Calculated properties

Calculations on HfRuGe [P-62m] with r²SCAN yield a net magnetic moment of 0.00 μB per atom. With r²SCAN, we obtain for Y4Rh7Ge6 [C2/m] a net magnetic moment of 0.00 μB per atom. With r²SCAN+rVV10, we obtain for Ca2HfTe4 [Cmmm] a net magnetic moment of 0.00 μB per atom. Calculations on Ti3Os2Cu2 [I4/mmm] with PBE yield a net magnetic moment of 0.00 μB per atom. With r²SCAN+rVV10, we obtain for RbSrBr₃ [#62] a net magnetic moment of 0.00 μB per atom. Calculations on Ce₃Ni₇Al₁₃Ge₆ [#160] with r²SCAN (remark: the magnetic order is undecided) yield a net magnetic moment of 0.11 μB per atom. Calculations on CdTi₂O₅ [#63] with r²SCAN yield a net magnetic moment of 0.00 μB per atom. With r²SCAN+U, we obtain for Rb₂KCrO₄ [#2] (remark: the magnetic order is undecided) a net magnetic moment of 0.12 μB per atom. Calculations on CuNi₃MnO₅ [#8] with r²SCAN+U yield a net magnetic moment of 0.00 μB per atom. With r²SCAN, we obtain for ScTcSn₄ [#140] a net magnetic moment of 0.00 μB per atom. With r²SCAN, we obtain for dipotassium diselenide (KSe) [#189] a net magnetic moment of 0.00 μB per atom. Calculations on Fe₃Si₂ [#62] with r²SCAN yield a net magnetic moment of 1.30 μB per atom.